| compound | space group | system | theory | remark | result |
|---|---|---|---|---|---|
| coincidence interface of Mo(110) with O-terminated α-quartz SiO2(0001) | - | lattices matched 17:6 by surface cells, in-plane rotation 4.7°, SiO$_{2}$ lattice strained to fit by -0.9% and -4.3% | PBEsol | not checked against measurements; an idealized interface; the partner is strained, as a thick film wouldn't be; the partner has distorted; the bare oxygen-rich face may have a lower form; its electronic or magnetic state is unsure | energy per unit area to cleave the Mo just behind its interfacial layer 6.30 J/m2 |
| an isolated pair of neutral Br and Au atoms | - | lowest electronic state found, the interaction energy over the bare nuclei's repulsion | scalar-relativistic r²SCAN | not checked against measurements | screening function of the repulsive pair potential at 0.35 Å 0.0831; screening function of the repulsive pair potential at 0.4 Å 0.0654; screening function of the repulsive pair potential at 0.45 Å 0.0519; screening function of the repulsive pair potential at 0.5 Å 0.0410; screening function of the repulsive pair potential at 0.6 Å 0.0261; screening function of the repulsive pair potential at 0.7 Å 0.0175 |
| tungsten | Im$\bar{3}$m, No. 229 | free-standing (111) slab, 0.46 nm thick,, 5-monolayer film, J ∥ [1$\bar{2}$1], 300 K | RPBE on rescaled r²SCAN geometries | not checked against measurements; very sensitive to the Fermi level | Sharvin conductance per unit width 1.91 G₀/nm; ballistic Landauer conductance per cross-sectional area G/A 0.321 ×10¹⁵ S/m²; ballistic G/A as a fraction of the bulk value 0.376; ratio of electrical conductivity to that of the bulk for a common constant relaxation time 0.132 |
| amorphous SiO$_{2}$ with 4.1 OH/nm² | - | reaction O-[C4H12NSi]* + Ru(EtCp)(NC4H4) → O-Ru(NC4H4)* + [C4H12NSi]EtCp (Ru(EtCp)(NC4H4) = (ethylcyclopentadienyl)(pyrrolyl)ruthenium) at a full inhibitor layer of bis(dimethylamino)dimethylsilane (bound by SiMe2(NMe2)2 + H* → SiC4H12N* + C2H7N; 2.1 per nm²), less one molecule per cell,, A = 1.45 nm², P = 10 Pa | transition-state theory on r²SCAN+rVV10 | not checked against measurements; from a constrained structure, not a true saddle; one patch of a glass that a learned potential made; the final products' energy is unknown; the reference layer relaxed to a lower form; the slab has a lower form; with estimated vibrations | log10(net TOF / s⁻¹) at 150 °C, without competing reactions -49.0; log10(net TOF / s⁻¹) at 250 °C, without competing reactions -40.0; log10(net TOF / s⁻¹) at 350 °C, without competing reactions -34.0 |
| molybdenite (molybdenum disulfide) | P6$_{3}$/mmc, No. 194 | yttrium replacing molybdenum (YMo) | HSE06 | - | minimum Y–S interatomic distance in charge state -1 2.56 Å; Y displacement from the ideal lattice site, charge state -1 0.02 Å |
| amorphous In-Ga-Zn oxide (In:Ga:Zn = 3:1:1) | - | O atom (bonded to 4 In; 3.14 Å from the defect) at an O vacancy holding two H (charge +2; as one H on metal and a hydroxyl; the missing O was bonded to 3 In; nearest metals In at 1.8 Å, In at 2.5 Å, In at 2.7 Å, Zn at 3.3 Å and In at 3.5 Å) | r²SCAN | such values missed their lab check; a learned potential made the glass | ¹⁷O quadrupolar coupling constant C_Q 0.88 MHz; asymmetry parameter of the nuclear quadrupole interaction 0.89 |
| (111)-oriented SrTiO$_{3}$/SrHfO$_{3}$ perovskite superlattice | - | 2 and 2 cation planes in turn, stress-free, space group Pc, pseudocubic axes a ≤ b ≤ c | PBEsol on r²SCAN+rVV10 geometries | not checked against measurements | a-axis Born effective charge averaged over the Sr atoms 2.49 e; average Sr Born charge Z* parallel to b 2.54 e; ⟨Z*$_{cc}$⟩ of Sr 2.54 e; a-axis Born effective charge averaged over the Ti atoms 6.59 e; average Ti Born charge Z* parallel to b 6.58 e; ⟨Z*$_{cc}$⟩ of Ti 6.58 e |
| clean Ag(111) | - | ordered monolayer of the carboxylic acid C19H38O2 (R-COOH → RCOO* + ½ H2, R = octadecyl), packing density 5.56 molecules/nm², 2 per supercell | optB88-vdW on rev-vdW-DF2 geometries | not checked against measurements; noisy by about 0.05 eV | substrate workfunction (WF) before SAM deposition 4.77 eV |
| gas-phase reaction Al(Me-amd)I2 → Al(CH3NC(CH3)NCH2)I2 + H | - | Me-amd: N,N'-dimethylacetamidinate | r²SCAN+rVV10//PBE0-D3(BJ) | not checked against measurements | heat of reaction, ΔH, at 298 K 348.7 kJ/mol |
| adsorbed N$_{2}$O on β-Si$_{3}$N$_{4}$(0001) with surface densities of 6.0 nm⁻² NH$_{2}$ and 6.0 nm⁻² NH | - | undissociated, 0.67 molecules/nm² | ωB97M-V//r²SCAN+rVV10 | not checked against measurements | adsorption energy, defined as E(adsorbate/surface) − E(surface) − E(free adsorbate) -0.27 eV |
| monoclinic ZrO$_{2}$($\bar{1}$11) hydroxylated to 4.5 bridged OH groups/nm² | - | C atom (in C3H5O2; bonded to 2 O and C) of reacted EtCOOH (split into C3H5O2 (on Zr) and H (on O)), surface coverage 0.75 nm⁻² | r²SCAN ΔSCF on r²SCAN+rVV10 geometries | its lab check passed, but had no case like this; other products may be lower; less sure, as electrons probably drifted into a level that the hole pulls down | BE(C 1s) relative to E$_{vac}$ of the surface prior to adsorption (single-line experimental calibration) 293.14 eV |
| reaction Ru(C2H5)Cp(CO)2* → Ru(C2H4)Cp(CO)2* + H* on Ru(10-11) | - | - | RPBE//rev-vdW-DF2 | this method puts whole depositions too far uphill; a ligand is bound by another atom than usual | energy change of the surface reaction, each species adsorbed on its own -1.64 eV |